| Compound | Space group | Case | Method | Remark | Result |
|---|---|---|---|---|---|
| cubic gallium phosphide (GaP) | F-43m | tin on a gallium site at an antiphase domain boundary lying on (110), slid along the fault plane from the ideal geometry, net charge +1, vs. the equivalent bulk site | PBEsol on rescaled r²SCAN geometries (VASP) | not checked against measurements | relative energy of the site adjacent to 3 P and 1 Ga atoms at a distance of 0.9 Å from the middle of the fault -0.287 eV; E<sub>site</sub> at d = 2.9 Å from the fault center (next to 4 P) -0.014 eV |
| hexagonal silicon carbide (SiC) | P6<sub>3</sub>mc | one Hf atom replacing one Si atom at the (3,1)-type single Shockley SF on (0001), 4H structure, Zhdanov indices listed towards the silicon face, 0 charge state, its cubic site in the unfaulted crystal taken as zero | HSE06 on r²SCAN geometries (VASP) | not checked against measurements | segregation energy E<sub>seg</sub> (negative if favorable) in locally cubic stacking, 0.9 Å from the fault center on the anion-face side 0.209 eV; segregation energy in a hexagonally stacked layer 1.6 Å from the fault centre towards the cation face 0.193 eV; segregation energy in a hexagonally stacked layer 4.1 Å from the fault centre towards the cation face -0.011 eV |
| Ge | Fd-3m | In on Ge's site at the extrinsic stacking fault on (111), charge -1, relative to its site in the bulk | PBEsol on rescaled r²SCAN geometries (VASP) | not checked against measurements | site energy at 1.2 Å from the fault center (cubic stacking) 0.009 eV; site energy at 2.0 Å from the fault center (hexagonal stacking) -0.012 eV; site energy at 4.5 Å from the fault center (hexagonal stacking) -0.018 eV |
| GaAs | F-43m | Se on As's site at the extrinsic stacking fault on (111), charge +1, relative to its site in the bulk on the polar fault's lower-energy side | PBEsol on rescaled r²SCAN geometries (VASP) | not checked against measurements; uncertain by about 0.005 eV from the potential step across the fault | segregation energy in a cubic-stacked layer 1.2 Å from the fault centre towards the cation face -0.004 eV; relative defect energy ΔE at a hexagonal (h) site 2.0 Å from the fault mid-plane towards the anion-polar face -0.025 eV; segregation energy in a hexagonally stacked layer 4.5 Å from the fault centre towards the cation face -0.024 eV |
| Al | Fm-3m | Li on Al's site at the coherent twin boundary on (111), relative to its site in the bulk | RPBE on rescaled r²SCAN geometries (VASP) | not checked against measurements | site energy at 0.0 Å from the fault center (hexagonal stacking) 0.041 eV; site energy at 2.3 Å from the fault center (cubic stacking) -0.024 eV |
| cubic silicon (Si) | Fd-3m | Si-site Sn at the (111) ISF, net charge 0, measured from its energy on the bulk site | HSE06 on r²SCAN geometries (VASP) | not checked against measurements | site energy at 0.4 Å from the fault center (hexagonal stacking) -0.065 eV; site energy at 2.8 Å from the fault center (hexagonal stacking) -0.047 eV |